Calculated properties

compound	case	method	remark	mean energy of the second-lowest majority-spin W d level in the conduction band (above the valence band edge) [eV]	bottom of the second-lowest majority-spin W d level in the conduction band (above the valence band edge) [eV]	top of the second-lowest majority-spin W d level in the conduction band (above the valence band edge) [eV]	filling of the second-lowest majority-spin W d level in the conduction band [%]	share on W of the second-lowest majority-spin W d level in the conduction band [%]
MgZnO2 (Pmc21) with W on 12.5% of the Zn sites (2.6×10²¹ cm⁻³)	ordered alloy, periodic array of neutral dopants, at the undoped r2SCAN lattice, site symmetry m, no spin-orbit coupling	TASK on r2SCAN geometries	not checked against measurements; the host is distorted throughout the cell; another form is close in energy, and other methods may prefer it; the valence band edge is ill-defined	7.04	5.14	8.89	0.0	39